Calculated properties

c-diindium trioxide, Mg-for-In substitution (Mg_In), charge +1, spin 1, on the In site with 6 O at a mean 2.19 Å, about C1 symmetry, nucleus: In with 6 O at 2.12 to 2.32 Å, 4.28 Å from the atom with the most spin | DD-PBE0 on HSE06 geometries (remark: a lower, rearranged state exists; the isotropic part lacks core polarization) | isotropic hyperfine coupling constant a_iso for ¹¹⁵In -61.6 MHz | axial component of the ¹¹⁵In hyperfine tensor, (A∥ − a_iso)/2 1.71 MHz